First-principles data

ordered ZnS0.5Se0.5 (P3m1) was studied in LDA (VWN), where its theoretical smallest direct gap equals 1.144 eV.
diarsenic pentaselenide (Fdd2) was studied in PBEsol, where its cell volume per atom equals 29.3 Å³/atom.
A free-standing 2D crystal of Ga3As2N was studied in r2SCAN, where its ionization potential (IP) equals 4.93 eV.
Ti3GeO8 (Immm) was studied in PBE, where its cell volume per atom equals 10.5 Å³/atom.